Simulation summary

Within r2SCAN+rVV10//rev-vdW-DF2, the reaction H2* → 2 H* on Ru(10-15) precovered with 2.4 acac per nm² (1.69 nm² cell, acac: acetylacetonate) (remark: the same calculation in rev-vdW-DF2 missed its lab check on clean surfaces' barriers; the clean surface's cell may differ in width) is found to have a coverage-induced shift of the transition-state energy from its clean-surface value, both relative to the gas phase of 0.09 eV.
Within HSE06, a carbon atom occupying an oxygen lattice site in ZrSiO₄ [I4₁/amd, no. 141] (remark: the host's gap may be too narrow) is found to have a (+1/0) thermodynamic transition level above the valence band edge of 2.95 eV, a (+1/0) thermodynamic transition level below the conduction band edge of 3.51 eV, a (0/−1) thermodynamic transition level above the valence band edge of 3.43 eV, a (0/−1) thermodynamic transition level below the conduction band edge of 3.02 eV, a (−1/−2) thermodynamic transition level above the valence band edge of 4.35 eV and a (−1/−2) thermodynamic transition level below the conduction band edge of 2.10 eV.
Within HSE06 ΔSCF on r2SCAN+rVV10 geometries, an O atom (bonded to 2 H, and to Zn of the surface; donating 2 H bonds to O) of intact adsorbed H2O on hydroxylated wurtzite ZnO(0001) with a bridging OH density of 5.6 × 10¹⁴ cm⁻² (coverage 0.92 per nm²) (remark: the slab has an unscreened polarization field; the slab's own field lowers the top's lines by roughly 0.2 eV against the substrate's; a bond of the surface opens) is found to have an O 1s core ionization energy (relative to the vacuum level of the surface with no adsorbate, calibrated using one experimental peak) of 535.38 eV and an O 1s binding energy shift relative to the substrate peak of 2.26 eV.
A Zn atom (bonded to 4 O; 3.78 Å from the defect) at interstitial H (charge -1; as a hydroxyl; nearest metals Ga at 2.4 Å, Ga at 2.5 Å, Zn at 2.8 Å, Ga at 2.8 Å and Zn at 3.3 Å) in amorphous Ga-Zn oxide (Ga:Zn = 1:2) was studied in HSE06 on r2SCAN geometries (remark: such values missed their lab check; a learned potential made the glass; it may ionize in a larger cell; metals trap two of the electrons, and in HSE06 such forms are almost never as stable as charge +1; includes a lasting rearrangement of the glass), where its ⁶⁷Zn quadrupole coupling C_Q (eQV_zz/h) equals 18.2 MHz.
Within r2SCAN on HSE06 geometries, a pair made of a phosphorus atom occupying a silicon lattice site and an aluminum atom occupying a silicon lattice site in HfSiO₄ [I4₁/amd, no. 141] (charge -1, spin 1/2, about C1 symmetry, nucleus: O with 1 P at 1.69 Å and 2 Hf at 2.11 to 2.17 Å, 1.69 Å from the atom with the most spin) (remark: this charge is never the stable one; in a test radical the isotropic part was over 25% off the all-electron value) is found to have an isotropic hyperfine parameter a for ¹⁷O of -156 MHz and a ¹⁷O anisotropic hfi parameter (A∥ − a)/2 of -27.1 MHz.
Al-site Sn at the (111) ISF in AlN (aluminum nitride) [F4̄3m, no. 216] (charge +1) was studied in PBEsol on rescaled r2SCAN geometries (VASP) (remark: not checked against measurements; uncertain by about 0.02 eV from the potential step across the fault), where its dopant segregation energy at the site closest to the fault plane, taken from the side of the polar fault with the lower dopant energy, negative values meaning segregation is favored equals 0.370 eV and its minimum segregation energy over sites near the planar fault, for the side of the polar fault on which the defect has the lower energy, negative if bound to the fault equals 0.121 eV.
Within harmonic transition-state theory on RPBE//rev-vdW-DF2, SiH₃Cl* dissociation to SiH₃* + Cl* on the Ru/Si termination of CsCl-type RuSi(110), O-precovered at 13.4 nm⁻² (0.97 nm² cell) (remark: the surface itself rearranges; the layer rearranges into a lower form than its reference; it may split as it lands; the layer has a lower arrangement that the search missed; the barrier may be too high, as the path starts above the reactants' lowest state; counts from the reactant's rearranged layer; the top may be too high, as its layer is in a higher form than the reactant's; may include a further rebuilding of the surface; the reactant is unbound in this method, so this means little) is found to have a log10 of the forward rate constant in s⁻¹ at 200 °C of -21.3, a log10 of the forward rate constant in s⁻¹ at 300 °C of -15.6 and a log10 of the forward rate constant in s⁻¹ at 400 °C of -11.6.
Within r2SCAN+rVV10, the reaction CH3* → CH2* + H* (decomposition of an adsorbed fragment; the group's H moves to a surface Ge atom that is three or more bonds from its site) at the two atoms of one dimer (Ge-CH3 and Ge-H) on Ge(001)-(2×1), bare except at the reaction site (2.56 nm² cell) is found to have a zero-point correction to the activation barrier of -0.20 eV.
Within G0W0@ωB97X-D3(BJ)//ωB97X-D3(BJ), gaseous ZrOBr (name: bromooxozirconium) (remark: not checked against measurements) is found to have a binding energy of occupied level 1 counted down from the HOMO, degenerate levels counted once of 7.2 eV, a binding energy of occupied level 2 counted down from the HOMO, degenerate levels counted once of 10.4 eV, a binding energy of occupied level 3 counted down from the HOMO, degenerate levels counted once of 10.7 eV, a binding energy of occupied level 4 counted down from the HOMO, degenerate levels counted once of 11.3 eV, a binding energy of occupied level 5 counted down from the HOMO, degenerate levels counted once of 11.7 eV and a binding energy of occupied level 6 counted down from the HOMO, degenerate levels counted once of 12.1 eV.
the reaction Rh(CH2CHCHCH)(Cp)* → Rh(Cp)* + CH2CHCHCH* on Rh(100) was studied in RPBE//rev-vdW-DF2 (remark: this method puts whole depositions too far uphill; an adsorbate's ring lies on the surface, and has nearly left its metal), where its ΔE of reaction with adsorbates at infinite separation equals -0.90 eV.
Within HSE06, a carbon atom occupying a selenium lattice site in MgZnSe₂ (magnesium zinc selenide) [P4̄m2, no. 115] (an ordered alloy) (remark: this charge state isn't settled) is found to have a nearest-neighbor C-Se distance (charge state +3) of 1.93 Å, a displacement of C from the lattice site in charge state +3 of 2.40 Å, a nearest-neighbor C-Se distance (charge state +2) of 1.86 Å, a displacement of C from the lattice site in charge state +2 of 1.44 Å, a nearest-neighbor C-Se distance (charge state +1) of 1.96 Å and a displacement of C from the lattice site in charge state +1 of 1.35 Å.
the reaction Mo(cyclo[CCHCHCHCH])(Cp)* → Mo(Cp)* + cyclo[CCHCHCHCH]* on Si-terminated hexagonal MoSi2(10-11) was studied in harmonic transition-state theory on rev-vdW-DF2 (remark: this method missed its lab check on barriers; the saddle has no imaginary mode on a rigid slab), where its log10 of the forward rate constant in s⁻¹ at 200 °C equals 9.0, its log10 of the forward rate constant in s⁻¹ at 300 °C equals 9.7, its log10 of the forward rate constant in s⁻¹ at 400 °C equals 10.1 and its log10(k_rev/s⁻¹) at 300 °C, per site at unit coverages equals 6.7.
SiI₂ on Si-terminated Mo₃Si(110) with 11.8 preadsorbed Si atoms per nm² (1.35 nm² cell) was studied in optB88-vdW//rev-vdW-DF2 (remark: the same calculation in rev-vdW-DF2 missed its lab check on clean surfaces; the surface itself rearranges; an adsorbed state may be short-lived), where its adsorption energy E_ads (negative = bound) equals -2.33 eV and its adsorption energy penalty vs. the clean surface (positive = weaker binding) equals 0.56 eV.
(Mg, V) co-doped layered hexagonal AlN with 25% Mg and 12.5% V on the cation sites, layers held flat (stress-free, one quasi-random Al30Mg12V6N48 cell) was studied in HSE06 on r2SCAN+rVV10 geometries (remark: not checked against measurements), where its ΔE vs. wurtzite (B4) equals 79.6 meV per formula unit.
Within optB88-vdW on rev-vdW-DF2 geometries, an ordered monolayer of the phosphonic acid C11H25O4P (R-PO(OH)2 → RPO3H* + ½ H2, R = 11-hydroxyundecyl) on clean Au(111) (4.58 molecules per nm², 1 per cell) (remark: not checked against measurements; without the herringbone reconstruction) is found to have a reaction energy per molecule relative to the uncoated surface and gas-phase molecules (negative = favorable) of -1.91 eV.
Within HSE06, Mn on Ga's site next to Zn on Ga's site in wurtzite GaN [P63mc] (charge +1, spin 1, about Cs symmetry, nucleus: Ga with 4 N at 1.93 to 2.02 Å, 3.2 Å from the atom with the most spin, mean of 2 alike) is found to have a nuclear quadrupole coupling constant (NQCC) of gallium-69 of 24.2 MHz, a ηQ of 0.14, a Voronoi spin population of the atom of 0.008 electrons, a l = 0 projected spin population in the atom's PAW sphere of 0.003 electrons and a net p-electron spin within the atom's projector augmented-wave sphere of 0.006 electrons.
A pair made of an oxygen vacancy and a fluorine atom occupying an oxygen lattice site in bixbyite Y₂O₃ (charge 0, spin 1/2, about C1 symmetry, nucleus: Y with 5 O at 2.27 to 2.32 Å, 4.05 Å from the atom with the most spin) was studied in DD-PBE0 on HSE06 geometries, where its Voronoi spin population of the atom equals 0.099 electrons.
2H-WSe₂:Cl (P63/mmc, [Cl] = 3.2×10²⁰ cm⁻³, 1% of Se sites) (bulk layered crystal, periodic array of neutral dopants, at the undoped r2SCAN+rVV10 lattice, no spin-orbit coupling) was studied in r2SCAN on r2SCAN+rVV10 geometries (remark: not checked against measurements), where its number of free electrons per dopant atom equals 1.
Within r2SCAN on HSE06 geometries, a tin-vacancy complex in C [Fd3̄m, no. 227] (charge -1, spin 1/2, about C2h symmetry, nucleus: C with 3 C at 1.51 to 1.52 Å and 1 Sn at 2.09 Å, with the most spin, mean of 4 alike) is found to have a Voronoi spin population of the atom of 0.185 electrons.
Within r2SCAN+rVV10, a bilayer of boron phosphide on MoSSe (S-Mo-Se from the bottom) in AbA Bc stacking (sites lettered from the bottom, anions in capitals, strained to a common lattice) (remark: not checked against measurements) is found to have a valence-band maximum (VBM) at K vs. vacuum above the slab of -5.372 eV, a share of the VBM partial charge density in layer 1 from the bottom of 2 %, a share of the VBM partial charge density in layer 2 from the bottom of 98 %, a conduction band minimum at K relative to the top vacuum level of -4.294 eV, a CBM weight on layer 1 from the bottom of 9 % and a CBM weight on layer 2 from the bottom of 91 %.
Within RPBE, BaF₂ (barium fluoride) [Fm3̄m, no. 225] (fluorite-type structure, in tension along [100], other stresses relaxed) (remark: past the first instability in r2SCAN) is found to have a σ_true at 17.5% tensile strain of 11.4 GPa, a σ_true at 20% tensile strain of 13.0 GPa, a σ_true at 22.5% tensile strain of 14.5 GPa, a σ_true at 25% tensile strain of 15.9 GPa, a σ_true at 27.5% tensile strain of 17.2 GPa and a σ_true at 30% tensile strain of 18.4 GPa.
Within HSE06 on r2SCAN+rVV10 geometries, wurtzite AlN co-doped with B (4.17% of cation sites) and La (4.17% of cation sites) (stress-free, one quasi-random Al44B2La2N48 cell) (remark: this method missed its lab check) is found to have a calculated energy band gap (counting any defect levels) of 4.75 eV.
A platinum atom occupying a hafnium lattice site in HfZrO₄ (hafnium zirconium oxide) [Pc, no. 7] (polar orthorhombic phase, Hf and Zr in alternate (001) planes, charge -1, spin 1/2, about C1 symmetry, nucleus: O with 1 Hf at 2.03 Å and 2 Zr at 2.03 to 2.13 Å, 2.81 Å from the atom with the most spin) was studied in DD-PBE0 on HSE06 geometries, where its isotropic hyperfine parameter a for ¹⁷O equals -14.9 MHz, its ¹⁷O anisotropic hfi parameter (A∥ − a)/2 equals -2.85 MHz, its oxygen-17 quadrupole coupling constant (QCC) equals 0.85 MHz and its Voronoi spin population of the atom equals 0.023 electrons.
Within binary-encounter-Bethe (BEB) theory on G0W0 levels//ωB97X-D3(BJ), gaseous Hf(OMe)4(py) (name: tetramethoxo(pyridine)hafnium) (remark: not checked against measurements) is found to have a Maxwellian-averaged ionization rate coefficient at an electron temperature of 2 eV of 1e-15 m³/s, a Maxwellian-averaged ionization rate coefficient at an electron temperature of 3 eV of 8e-15 m³/s, a Maxwellian-averaged ionization rate coefficient at an electron temperature of 5 eV of 5.1e-14 m³/s and a Maxwellian-averaged ionization rate coefficient at an electron temperature of 10 eV of 2.6e-13 m³/s.
Within B3LYP-D4/C-PCM, the first activated complex in the rupture of the Si–N bond of Si(OH)₃–NHSi(NH₂)₃ (a cluster mimicking silicon nitride) by OH⁻ in aqueous medium (3 further explicit waters, etchant at 1 mol/L, associative path; at this point: Si-O forms) is found to have a Si(central)–N(leaving) bond length of 1.724 Å, an imaginary-mode frequency νi (magnitude) of 199 cm⁻¹, a d(Si–O) of the forming bond of 2.318 Å and a ∠(incoming group···central atom–leaving group) of 80 deg.
gaseous Co(CO)(NO)(OH2) (name: aqua(carbonyl)(nitrosyl)cobalt) was studied in binary-encounter-Bethe (BEB) theory on G0W0 levels//ωB97X-D3(BJ) (remark: not checked against measurements; spin-contaminated), where its total electron-impact ionization cross section at 8 eV equals 0.0823 Å², its total electron-impact ionization cross section at 10 eV equals 0.654 Å², its total electron-impact ionization cross section at 12 eV equals 1.31 Å², its total electron-impact ionization cross section at 15 eV equals 2.22 Å², its total electron-impact ionization cross section at 20 eV equals 4.48 Å² and its total electron-impact ionization cross section at 30 eV equals 8.24 Å².
a bilayer of HfSSe (Se-Hf-S from the bottom) on HfS2 in AbC AbC stacking (sites lettered from the bottom, anions in capitals, strained to a common lattice) was studied in LDA (remark: not checked against measurements), where its calculated energy band gap equals 0.33 eV.
the transition state of the gas-phase protolysis Pt(CH3)(cod)F + HF → Pt(cod)F2 + CH4 (singlet path; cod: 1,5-cyclooctadiene) was studied in ωB97X-D3(BJ), where its bond-forming H···C distance equals 1.29 Å and its BO_Mayer(H–C) of the forming bond equals 0.56.
Within RPBE, the isolated Cu adatom on Hf(0001) at an A step (square microfacet) (remark: the same calculation in r2SCAN+rVV10 missed its lab check on barriers; the slab's magnetism may be an artefact) is found to have an activation energy for adatom hopping on the upper terrace of 0.152 eV, an energy barrier for an adatom at the upper step edge to hop down to the lower terrace of 0.565 eV, an excess energy of the hop-down transition state over the terrace-hop transition state of 0.513 eV, a descent saddle-point energy for the exchange mechanism, relative to the upper-edge adsorption site of 0.964 eV and an ES barrier for descent by exchange, E_saddle(step) − E_saddle(terrace) of 0.911 eV.
an O vacancy with added N near the interface of amorphous Al2O3 on amorphous In3GaZn2O8 (6.7 Å into the amorphous In3GaZn2O8 from interface 2) was studied in TASK (remark: one site in one model; a metastable level in HSE06; the glass itself may hold the carrier; the defect moves or rebonds away from this site; includes a wider rearrangement of the stack; the same calculation in HSE06 missed its lab check), where its E(+3/+2) − EV, with EV of amorphous In₃GaZn₂O₈ equals 0.53 eV.
the second transition state in the aqueous cleavage of the Si-Si bond of Si(OH)3-Si(SiH3)3 (a cluster model of silicon) by F⁻ (3 further explicit waters, etchant at 1 mol/L, associative path; at this point: Si-Si breaks) was studied in B3LYP-D4/C-PCM (remark: the vibrations don't confirm a saddle), where its d(Si–Si) for the bond to the leaving group equals 3.003 Å and its imaginary-mode frequency νi (magnitude) equals 17 cm⁻¹.
Al(C₂H₅)₂(CH₃O)* on Al-terminated D0₂₃ (tI16) ZrAl₃(110) was studied in r2SCAN+rVV10//rev-vdW-DF2 (remark: the same calculation in rev-vdW-DF2 missed its lab check; some starts fell apart, so it may be short-lived), where its adsorption energy E_ads (negative = bound) equals -2.27 eV and its formation energy relative to Al(s), CH₄(g), H₂O(g) and H₂(g) equals 1.42 eV.